Calculated properties

1. BaMn2Si2 (I4/mmm, #139): DFT-HSE06 (remark: doubtful: it relaxed to a cell whose proportions differ from the given one's by over 8%) calculated band gap 0.00 eV